Simulation summary

When orthorhombic YNi4In (Cmmm) is calculated with r2SCAN, the average Bader charge of Y is 1.70 e, the average Bader charge of Ni is -0.43 e and the average Bader charge of In is 0.03 e.

When zircon-type lutetium(III) phosphate (I4_1/amd) is calculated with r2SCAN, the average Bader charge of Lu is 2.31 e, the average Bader charge of P is 3.89 e and the average Bader charge of O is -1.55 e.

We ran r2SCAN on trigonal TiNbPd (P-3m1) and found that its average Bader charge of Ti is 1.07 e, its average Bader charge of Nb is 0.14 e and its average Bader charge of Pd is -1.21 e.

We ran r2SCAN on tetragonal CoAl2 (I4/mmm) and found that its average Bader charge of Co is -2.34 e and its average Bader charge of Al is 1.17 e.

We ran r2SCAN on tetragonal Fr3PtO4 (I4/mmm) and found that its average Bader charge of Fr is 0.87 e, its average Bader charge of Pt is 1.38 e and its average Bader charge of O is -1.00 e.

We ran r2SCAN on GaAlP2 (I-42d) and found that its average Bader charge of Ga is 0.92 e, its average Bader charge of Al is 2.19 e and its average Bader charge of P is -1.55 e.

We ran r2SCAN+rVV10 on LiBaAs (P-6m2) and found that its average Bader charge of Li is 0.85 e, its average Bader charge of Ba is 1.26 e and its average Bader charge of As is -2.10 e.

When hexagonal Ba3MnTi2O9 (P6_3mc) is calculated with r2SCAN+U, the average Bader charge of Ba is 1.60 e, the average Bader charge of Mn is 1.96 e, the average Bader charge of Ti is 2.34 e and the average Bader charge of O is -1.27 e.

We ran r2SCAN on monoclinic NaScV2O7 (C2) and found that its average Bader charge of Na is 0.90 e, its average Bader charge of Sc is 2.17 e, its average Bader charge of V is 2.29 e and its average Bader charge of O is -1.09 e.

When orthorhombic SrPdGa2Ge (Cmcm) is calculated with r2SCAN, the average Bader charge of Sr is 1.39 e, the average Bader charge of Pd is -0.89 e, the average Bader charge of Ga is 0.11 e and the average Bader charge of Ge is -0.73 e.

We ran r2SCAN on trigonal Li7In2 (P-3m1) and found that its average Bader charge of Li is 0.84 e and its average Bader charge of In is -2.94 e.

When tetragonal Y3Au2In (P4/mmm) is calculated with r2SCAN, the average Bader charge of Y is 1.65 e, the average Bader charge of Au is -1.80 e and the average Bader charge of In is -1.35 e.

We ran r2SCAN on cubic Mg3Co2Si (Fd-3m) and found that its average Bader charge of Mg is 1.46 e, its average Bader charge of Co is -1.83 e and its average Bader charge of Si is -0.71 e.

When hexagonal HfPdSn (P6_3mc) is calculated with r2SCAN, the average Bader charge of Hf is 1.59 e, the average Bader charge of Pd is -1.25 e and the average Bader charge of Sn is -0.34 e.

When tetragonal Ni9SnSb2 (P4/mmm) is calculated with r2SCAN, the average Bader charge of Ni is -0.13 e, the average Bader charge of Sn is 0.56 e and the average Bader charge of Sb is 0.32 e.

When Cr2Ta2O11 (R-3m) is calculated with r2SCAN+rVV10, the average Bader charge of Cr is 2.24 e, the average Bader charge of Ta is 3.11 e and the average Bader charge of O is -0.97 e.